aqueous cleavage of the Ga-O bond of Ga(OH)2(H2O)-OZn(OH)(H2O)2 (a cluster model of an oxide of In, Ga, Zn or Sn, such as IGZO or ITO) by HF2⁻, with 3 extra explicit water molecules and 1 M etchant, route where the new group first attaches to the metal
functional: ωB97M-V/SMD//B3LYP-D4
remark: this method missed its lab check; includes the metal's uptake of water; the metal may hold too few waters; forms with a further bridge, which can be much lower, were left out
Gibbs free energy of the reactant complex relative to the separated reactants at 25 °C: -20.1 kJ/mol
first transition-state free energy referenced to the reactants at infinite separation (gallium–fluorine bond formation, 25 °C): -4.1 kJ/mol
Gibbs free energy of the intermediate (bond intact, new non-water ligand on the metal) relative to the separated reactants at 25 °C: -13.6 kJ/mol
ΔG of TS2 vs. separated reactants (Ga–O cleavage, 25 °C): 5.0 kJ/mol
ΔG(separated reactants → product complex) at 25 °C: -7.8 kJ/mol

Ge-O bond cleavage in GeH3-OH by HCl in aqueous solution, extra explicit H2O: 3, etchant: 1 mol/L, preassociated, mechanism: associative
functional: r²SCAN-D4/SMD//B3LYP-D4
remark: this method missed its lab check
Gibbs free energy of the reactant complex relative to the separated reactants at 25 °C: 10.0 kJ/mol
G(TS1) − ΣG(isolated reactants) at 25 °C (Ge–Cl bond formation and 2 H transfers): 24.8 kJ/mol
Gibbs free energy of the intermediate (adduct) relative to the separated reactants at 25 °C: 4.5 kJ/mol
ΔG(separated reactants → product complex) at 25 °C: 3.0 kJ/mol

H3PO4-mediated Si–N bond scission in the SiCN model cluster Si(OH)3-NHSi(CH3)3 in water, 3 additional explicit H₂O, etchant at 1 mol L⁻¹, associative reaction path
functional: ωB97M-V/C-PCM//B3LYP-D4
remark: this method missed its lab check
Gibbs free energy of the reactant complex relative to the separated reactants at 25 °C: 5.6 kJ/mol
first transition-state free energy referenced to the reactants at infinite separation (silicon–oxygen bond formation, 25 °C): 12.2 kJ/mol
Gibbs free energy of the intermediate (adduct) relative to the separated reactants at 25 °C: -1.1 kJ/mol
ΔG‡ of the second TS (Si–N scission with H transfer, 25 °C) measured from the separated reactants: 18.0 kJ/mol
ΔG(separated reactants → product complex) at 25 °C: -61.3 kJ/mol

Si–Si scission by OH⁻(aq) at Si(OH)-Si in a Si(111) cluster model (corner site, H-terminated Si10 cage), direct mechanism with no adduct intermediate, 3 additional explicit waters, etchant concentration 1 mol/L
functional: r²SCAN-D4/SMD//B3LYP-D4
remark: this method missed its lab check
Gibbs free energy of the reactant complex relative to the separated reactants at 25 °C: -24.2 kJ/mol
free-energy barrier from the infinitely separated reactants to the first TS at 25 °C (Si–O bond formation, Si–Si bond rupture and H transfer): 58.6 kJ/mol
Gibbs free energy change from the separated reactants to the bond-cleaved intermediate bearing a new group on the central atom at 25 °C: 4.7 kJ/mol
ΔG of TS2 vs. separated reactants (H transfer, 25 °C): 2.8 kJ/mol
ΔG(separated reactants → product complex) at 25 °C: -75.6 kJ/mol

aqueous oxidation of the Si-H bond of Si(OSiH3)(SiH3)(OH)-H (a cluster model of silicon with oxygen) by peracetic acid, with 3 extra water molecules treated explicitly, 1 mol L⁻¹ etchant, oxidation via a multistep mechanism
functional: LC-ωPBE-D3(BJ)/SMD//B3LYP-D4
remark: this method missed its lab check
Gibbs free energy of the reactant complex relative to the separated reactants at 25 °C: 17.2 kJ/mol
G(TS1) − ΣG(isolated reactants) at 25 °C (Si–O bond formation and 2 H transfers): 62.0 kJ/mol
Gibbs free energy of the intermediate (adduct) relative to the separated reactants at 25 °C: 67.9 kJ/mol
second transition-state free energy at 25 °C for oxygen–hydrogen bond formation with hydrogen transfer and cleavage of the Si–H and O–O bonds, referenced to infinitely separated reactants: 110.6 kJ/mol
ΔG(separated reactants → product complex) at 25 °C: -442.1 kJ/mol

aqueous cleavage of the Ge-Si bond of Ge(OSiH3)(SiH3)2-SiH3 (a cluster model of SiGe under its native oxide) by F⁻, 3 additional explicit H₂O, etchant at 1 mol L⁻¹, associative reaction path
functional: LC-ωPBE-D3(BJ)/SMD//B3LYP-D4
remark: this method missed its lab check
Gibbs free energy of the reactant complex relative to the separated reactants at 25 °C: 17.2 kJ/mol
Gibbs free energy of the first intermediate (adduct) relative to the separated reactants at 25 °C: 26.0 kJ/mol
ΔG(separated reactants → Int2) at 25 °C, with the bond cleaved and a new substituent on the central atom: 162.9 kJ/mol
Gibbs free energy of TS3 (H transfer) relative to the separated reactants at 25 °C: 162.8 kJ/mol
ΔG(separated reactants → product complex) at 25 °C: 19.8 kJ/mol

the aqueous cleavage of the Si-N bond of Si(NH2)2(OH)-NHSiH3 (a cluster model of silicon nitride) by HCl, 3 further explicit waters, etchant at 1 mol/L, its parts already together, associative path
functional: DLPNO-CCSD(T)/CBS//B3LYP-D4 plus ωB97M-V/SMD solvation
remark: this method missed its lab check
Gibbs free energy of the reactant complex relative to the separated reactants at 25 °C: -36.2 kJ/mol
G(TS1) − ΣG(isolated reactants) at 25 °C (Si–O bond formation and 3 H transfers): 30.9 kJ/mol
Gibbs free energy of the first intermediate (adduct) relative to the separated reactants at 25 °C: -89.8 kJ/mol
ΔG‡ of TS2 (3 H transfers) measured from the separated reactants at 25 °C: 10.1 kJ/mol
ΔG(separated reactants → adduct Int2) at 25 °C: -54.9 kJ/mol
relative Gibbs energy of the third transition state (Si-Cl bond formation, 25 °C, separated reactants = 0): 20.9 kJ/mol

breaking of the Si–Cl bond in SiCl(OH)2-Cl by aqueous HF2⁻, 3 additional explicit H₂O, etchant at 1 mol L⁻¹, associative reaction path
functional: DLPNO-CCSD(T)/CBS//B3LYP-D4 plus ωB97M-V/SMD solvation
remark: this method missed its lab check
Gibbs free energy of the reactant complex relative to the separated reactants at 25 °C: 3.4 kJ/mol
first transition-state free energy referenced to the reactants at infinite separation (silicon–fluorine bond formation, 25 °C): 37.5 kJ/mol
Gibbs free energy of the intermediate (adduct) relative to the separated reactants at 25 °C: -18.7 kJ/mol
ΔG of TS2 vs. separated reactants (Si–Cl cleavage, 25 °C): -12.2 kJ/mol
ΔG(separated reactants → product complex) at 25 °C: -71.6 kJ/mol

Si-Si bond cleavage in Si(SiH3)(OH)2-SiH3 (a cluster model of silicon) by HF2⁻ in aqueous solution, 3 additional explicit H₂O, etchant at 1 mol L⁻¹, associative reaction path
functional: ωB97M-V/C-PCM//B3LYP-D4
remark: this method missed its lab check
Gibbs free energy of the reactant complex relative to the separated reactants at 25 °C: 9.6 kJ/mol
G(TS1) − ΣG(isolated reactants) at 25 °C (Si–F bond formation and 2 H transfers): 44.7 kJ/mol
Gibbs free energy of the first intermediate (adduct) relative to the separated reactants at 25 °C: 32.1 kJ/mol
G_rel of the second TS (Si–Si bond rupture, 25 °C, zero at the isolated reactants): 44.7 kJ/mol
ΔG(separated reactants → Int2) at 25 °C, with the bond cleaved and a new substituent on the central atom: 33.9 kJ/mol
ΔG(separated reactants → product complex) at 25 °C: -112.6 kJ/mol

hydrolytic Si–O bond scission of Si(CH3)3-OSi(CH3)3 by H3O⁺ in aqueous acid, direct mechanism with no adduct intermediate, 3 additional explicit waters, etchant concentration 1 mol/L
functional: ωB97M-V/SMD//B3LYP-D4
remark: this method missed its lab check; probably too high, as the hydronium must stay beside the bond
Gibbs free energy of the reactant complex relative to the separated reactants at 25 °C: 29.7 kJ/mol
ΔG(separated reactants → product complex) at 25 °C: 46.5 kJ/mol

the aqueous cleavage of the Si-Si bond of SiH3-SiH3 (a cluster model of silicon) by HCl, 3 further explicit waters, etchant at 1 mol/L, its parts already together, direct path with no adduct
functional: LC-ωPBE-D3(BJ)/SMD//B3LYP-D4
remark: this method missed its lab check
Gibbs free energy of the reactant complex relative to the separated reactants at 25 °C: 27.7 kJ/mol
Gibbs energy of the transition state relative to the separated reactants (Si-Cl forms, Si-Si breaks and H transfer, 25 °C): 140.3 kJ/mol

HF2⁻-mediated Ge–Si bond scission in the SiGe model cluster Ge(GeH3)(SiH3)(OH)-SiH3 in water, direct mechanism with no adduct intermediate, 3 additional explicit waters, etchant concentration 1 mol/L
functional: ωB97M-V/SMD//B3LYP-D4
remark: this method missed its lab check
Gibbs free energy of the reactant complex relative to the separated reactants at 25 °C: 20.0 kJ/mol
Gibbs free energy change from the separated reactants to the bond-cleaved intermediate bearing a new group on the central atom at 25 °C: 135.1 kJ/mol
ΔG‡ of TS2 (3 H transfers) measured from the separated reactants at 25 °C: 142.6 kJ/mol
ΔG(separated reactants → product complex) at 25 °C: -13.3 kJ/mol